Nb4C3P [P63/mmc, #194]; DFT (r2SCAN); n(Nb 4d) per atom summed over filled states 4.0; n(C 2p) per atom summed over filled states 3.2; centre of gravity of the occupied C 2p states with respect to the Fermi energy -4.61 eV; n(P 3p) per atom summed over filled states 3.6; centre of gravity of the occupied P 3p states with respect to the Fermi energy -4.35 eV
YPd4Ge2 [P42/mnm, #136]; DFT (r2SCAN); n(Ge 4p) per atom summed over filled states 2.9; centre of gravity of the occupied Ge 4p states with respect to the Fermi energy -3.82 eV